DFT results

- NiAl (nickel monoaluminide) (No. 221), Al self-interstitial (Al_{i}): PBEsol + transition-state theory with r2SCAN vibrations (remark: the same calculation in r2SCAN missed its lab check on diffusion in compounds; its lowest form is Al on Ni's site plus Ni interstitial; a lower path may exist) log10 of the defect's own diffusion coefficient in cm²/s at 300 °C -5.0
- wurtzite Al0.67Sc0.33N with Lu on 12.5% of the cation sites, stress-free, one quasi-random Al26Sc16Lu6N48 cell: r2SCAN+rVV10 (remark: this method missed its lab check) electromechanical coupling kt² 28.2 %
- β-silicon carbide, Ir on the Si site (Ir_{Si}), BTE-RTA, T = 300 K, q = +1, n_def = 1e20 cm⁻³, carrier-phonon scattering not included: HSE06 (partly with r2SCAN force constants) + T-matrix and Boltzmann transport (remark: the same calculation in r2SCAN missed its lab check on dopants that give free carriers; the defect's scattering is probably a little low; from a small supercell, whose images affect the defect strongly) phonon frequency (below which 50% of the heat is carried) 6.6 THz, phonon mean free path (below which 50% of the heat is carried) 90 nm
- calcium- and vanadium-codoped wurtzite AlN, with 8.33% and 4.17% of cation sites occupied, respectively, zero stress, one Al42Ca4V2N48 special quasirandom structure (SQS): LDA static permittivity perpendicular to c (at fixed strain) 9.21, static permittivity along c (at fixed strain) 11.12
- interstitial O in amorphous In-Ga-Zn oxide (In:Ga:Zn = 4:1:1), at a site where it rests at charge 0 as a peroxide ion, with O bonded to In at 2.16 Å, In at 2.18 Å, and O bonded to Zn at 2.07 Å, In at 2.32 Å, In at 2.40 Å: HISS (remark: a learned potential made the glass; not checked against measurements, and a related check on crystals missed; a single hole may be bound too weakly; one site in one model) effective correlation energy U -1.03 eV
- GaN (gallium nitride), Li–Li complex (Li_{Ga}–Li_{i}), charge -1, Cs symmetry, local vibrational mode: the 9th highest of 9 found about its light atoms, in a phonon gap: r²SCAN (remark: further local modes may be missing) share of the mode's kinetic energy (on a Ga 2.55 Å from the defect's Li) 0.04, share of the mode's kinetic energy (on a Ga 2.33 Å from the defect's Li) 0.03, angle of the motion from the c axis (for the defect's Li with the longer distance to its nearest N) 35 degrees
- InGaZnO4 (amorphous), O atom (bonded to 1 In, 2 Ga and 1 Zn; 3.75 Å from the defect) at interstitial H (charge -1; as a hydroxyl; nearest metals Ga at 2.5 Å, Ga at 2.7 Å, In at 2.8 Å, Ga at 3.2 Å and Zn at 3.2 Å): HSE06 on r2SCAN geometries (remark: such values missed their lab check; a learned potential made the glass; it may ionize in a larger cell; metals trap two of the electrons, and in HSE06 such forms are almost never as stable as charge +1; includes a lasting rearrangement of the glass) quadrupole coupling C_Q of ¹⁷O 3.30 MHz
- clean (111) facet of Cu, tricarbonyl(trimethylenemethane)ruthenium adsorbed on a full inhibitor layer of ethanethiol (bound by EtSH → C2H5S* + ½ H2; 6.1 per nm²), less one molecule per cell,, A = 1.48 nm² per cell: rev-vdW-DF2//r2SCAN+rVV10 (remark: not checked against measurements) molecular adsorption energy (negative if bound) -0.44 eV
- CuAl2 (copper dialuminide) (No. 140), self-supporting film (orientation (100), thickness 0.5 nm), 5 atomic layers, symmetric Al termination, as-cut d12 = 1.09 Å to the subsurface Al layer, T = 300 K, I ∥ [010]: PBEsol on rescaled r2SCAN geometries (remark: not checked against measurements) ballistic conductance per width (Fermi level shifted by -0.2 eV) 9.16 G₀/nm, ballistic conductance per width (Fermi level shifted by -0.1 eV) 8.96 G₀/nm, ballistic conductance per width (Fermi level shifted by +0.1 eV) 7.98 G₀/nm, ballistic conductance per width (Fermi level shifted by +0.2 eV) 7.79 G₀/nm
- dissociative electron attachment to gas-phase CHClI yielding H⁻ and CClI: ωB97M-V//ωB97X-D3(BJ) (remark: not checked against measurements) thermochemical threshold energy at 0 K 3.03 eV
- Si (Fd-3m), ordered alloy with B on 1 of 16 Si sites, neutral Si15B cell of symmetry F-43m, in tension along [111], other stresses relaxed: r²SCAN transverse strain (perpendicular to the load and to [1-10], at 1% tensile strain) -0.2 %, transverse strain (perpendicular to the load and to [1-10], at 2.5% tensile strain) -0.5 %, transverse strain (perpendicular to the load and to [1-10], at 5% tensile strain) -1.0 %, transverse strain (perpendicular to the load and to [1-10], at 7.5% tensile strain) -1.4 %, transverse strain (perpendicular to the load and to [1-10], at 10% tensile strain) -1.7 %, transverse strain (perpendicular to the load and to [1-10], at 12.5% tensile strain) -1.8 %
- F_O in amorphous In-Ga-Zn-O (In:Ga:Zn = 2:1:3), at an O site originally bonded to Ga at 1.84 Å, Zn at 2.00 Å, Ga at 2.15 Å, In at 2.18 Å: HSE06 (relaxed in HSE06) (remark: a learned potential made the glass; not checked against measurements; one site in one model) transition level below conduction band (+1/-1) -0.48 eV
- the gas-phase ligand exchange RuOF4 + Al(CH3)3 → RuO(CH3)F3 + Al(CH3)2F: ωB97X-D3(BJ) (ωB97X-V for some structures) activation entropy at 298 K and 1 bar (from separated reactants, singlet path) -177.7 J/(mol K), zero-point contribution to the activation enthalpy (from separated reactants, singlet path) 4.2 kJ/mol
- pseudomorphic Ag on Re(0001), 3 monolayers: r2SCAN+rVV10 work function 4.64 eV, shortest distance from the first layer to substrate Re 2.92 Å, Bader charge per atom of the first layer -0.05 e, magnitude of the top layer's Hirshfeld spin moment per atom 0.00 μB, top layer's d-band centre relative to the Fermi level -4.56 eV
- e + GeH2(OH)2 → H + GeH(OH)2+ + 2e (dissociative ionization, gas phase): PBE0-D3(BJ)//ωB97X-D3(BJ) (remark: not checked against measurements) thermochemical threshold energy at 0 K 10.85 eV
- gaseous OsO2Cl⁺, singlet, cation of: chlorodioxoosmium: ωB97X-D3(BJ) Os-O distance (center to ligand) 1.647 Å, Os-Cl distance 2.122 Å, Cl-Os-O angle 122 degrees, O-Os-O angle 115 degrees
- In–Sb bond cleavage in In(OH)2(H2O)-SbH2 (a cluster model of InSb) by HBr in aqueous solution, 3 extra explicit H2O, [preassociated etchant] = 1 M, direct route, no adduct: r2SCAN-D4/SMD//B3LYP-D4 (remark: this method missed its lab check; the change with temperature is unreliable; a lower path may exist; the metal has fewer neighbors than in many solids, so may react far more easily than its film; the metal may hold too few waters; ωB97M-V's barriers on metals are below measured ones) log10 of the Eyring rate per bond in s⁻¹ (80 °C, 1 mol/L of preassociated etchant) -6.6
- antiperovskite La3InC, cell and coordinates from the r²SCAN meta-GGA: HSE06 + Boltzmann transport with a constant mean free path (remark: the same calculation in r2SCAN missed its lab check) ordinary weak-field Hall coefficient at 295 K (negative if electron-like) 5.76 ×10⁻¹⁰ m³/C
- Al (aluminum) (No. 225), (111) cleavage through a layer of interstitial H, 7.26 H atoms/nm² (1 per 2 primitive surface cells), charge-neutral supercell, cleaved between atomic layers 2.30 Å apart: RPBE on rescaled r2SCAN geometries change in the relaxed work of separation per H atom (its segregation energy from the crystal to the new surface, negative if it embrittles) -0.54 eV, relative change in the relaxed work of separation (from the pure crystal's) -39.9 %
- two-atom system of uncharged V and Ba in free space, different orbitals for different spins, lowest state found: scalar-relativistic r2SCAN expectation value of S² (0.7 Å apart) 0.75, expectation value of S² (0.8 Å apart) 0.76, expectation value of S² (0.9 Å apart) 0.76, expectation value of S² (1 Å apart) 0.76, expectation value of S² (1.1 Å apart) 0.76, expectation value of S² (1.2 Å apart) 3.76
- one Au atom on suspended single-layer 1H-WS2 with two vertically aligned S vacancies, one per face: RPBE on r2SCAN+rVV10 geometries (remark: not checked against measurements) barrier to pass through the sheet from where it lands 4.54 eV
- amorphous oxide with a metal composition of In:Ga:Zn = 5:1:3, O atom (bonded to 4 In; 2.92 Å from the defect) at interstitial H (charge +1; as a hydroxyl; nearest metals Zn at 2.4 Å, In at 2.6 Å, Ga at 2.6 Å, In at 2.8 Å and In at 3.1 Å): HSE06 on r2SCAN geometries (remark: such values missed their lab check; a learned potential made the glass) quadrupole coupling C_Q of ¹⁷O -0.78 MHz
- Al(N(CH3)2)Cl2 adsorbed at the (110) face of Al3Ta with Al termination: rev-vdW-DF2 longest Al-Cl bond length within the adsorbate 2.36 Å
- amorphous oxide with a metal composition of In:Ga:Zn = 2:3:1, H atom (neighbours Ga at 1.53 Å (which has 3 O), Ga at 2.10 Å (5 O); nearest O at 2.30 and 2.45 Å) at an O vacancy holding one H (charge -1; as H on metal; the missing O was bonded to 1 In, 2 Ga and 1 Zn; nearest metals Zn at 1.5 Å, Ga at 1.8 Å, Ga at 2.1 Å, Zn at 2.6 Å and In at 3.6 Å): HSE06 on r2SCAN geometries (remark: such values missed their lab check, which had only other elements; a learned potential made the glass; metals trap two of the electrons, and in HSE06 such forms are almost never as stable as charge +1) quadrupole coupling C_Q of ²H 0.090 MHz, field-gradient asymmetry η 0.24
- clean (110) facet of W, reaction [S]* + HfCl4 → Cl* + [S]HfCl3* at a full inhibitor layer of benzenethiol (bound by PhSH → C6H5* + S* + ½ H2; 2.0 per nm²), 1.48 nm² periodic slab, gas held at 10 Pa: transition-state theory on r2SCAN+rVV10 (remark: not checked against measurements; the product can fall back, so it assumes a further step that takes 1 s; with estimated vibrations) log10 of the net rate per site in s⁻¹, ignoring competing reactions (150 °C) -0.3, log10 of the net rate per site in s⁻¹, ignoring competing reactions (250 °C) -2.3, log10 of the net rate per site in s⁻¹, ignoring competing reactions (350 °C) -4.1
- fcc Cu(111) / Os2Al3-type Os2Al3(110) junction, listed bottom to top, common cell with 12:2 surface unit cells, peak strain 2.3%, successive crystals' close-packed directions rotated 12°: r²SCAN (remark: an idealized interface) interlayer spacing (between the lower Cu and the upper Os2Al3) 2.22 Å, shortest Cu-Al distance (between the lower Cu and the upper Os2Al3) 2.42 Å, shortest Cu-Os distance (between the lower Cu and the upper Os2Al3) 2.45 Å
- alpha-Al2O3 (R-3c), Si on Al's site next to interstitial H, charge -1, spin 1/2, about C3 symmetry, nucleus: Al with 6 O at 1.84 to 1.98 Å, 3.2 Å from the atom with the most spin, mean of 3 alike: HSE (remark: the isotropic part lacks core polarization) principal ²⁷Al hyperfine value (smallest in size) 6.85 MHz, principal ²⁷Al hyperfine value (middle in size) 7.17 MHz, principal ²⁷Al hyperfine value (largest in size) 9.52 MHz
- cleavage by H3PO4 in water of the Si–N bond of a corner SiH-NH unit in the silicon nitride cage cluster Si4(NH)6 with its remaining corners capped by H, reactants plus 3 explicit H2O, etchant conc. 1 M, direct non-adduct route: B3LYP-D4/C-PCM (remark: this method missed its lab check; ωB97M-V's Si-N barriers are far below those from measured etch rates) Gibbs energy rise at 25 °C (between the two points that set ωB97M-V's barrier) 19.8 kJ/mol
- amorphous oxide with a metal composition of In:Ga:Zn = 1:1:2, Ga atom (bonded to 4 O; 3.90 Å from the defect) at interstitial H (charge -1; as a hydroxyl; nearest metals Zn at 2.4 Å, Zn at 2.5 Å, In at 2.7 Å, Zn at 2.8 Å and Zn at 3.3 Å): HSE06 on r2SCAN geometries (remark: such values missed their lab check; a learned potential made the glass; metals trap two of the electrons, and in HSE06 such forms are almost never as stable as charge +1; includes a lasting rearrangement of the glass) quadrupole coupling C_Q of ⁷¹Ga -15.1 MHz
- OH-terminated amorphous Ta2O5 (4.7 OH nm⁻²), Mo(CO)6 adsorbed, A = 1.27 nm² per cell: r2SCAN+rVV10 (remark: not checked against measurements; one patch of a glass that a learned potential made; the slab has a lower form) molecular adsorption energy (negative if bound) -0.81 eV
- gas-phase reaction CpH → Cp + H: ωB97M-V//PBE0-D3(BJ) reaction enthalpy at 298 K 342.1 kJ/mol
- reaction hfac* → CHC(CF3)O* + CF3CO* on Ir(111), hfac: hexafluoroacetylacetonate: rev-vdW-DF2 C-C distance in the transition state (breaking bond) 2.14 Å, magnitude of the transition state's imaginary frequency (rigid slab) 321 cm-1, net Bader charge on the adsorbate in the transition state -0.89 e, zero-point correction to the forward barrier -0.03 eV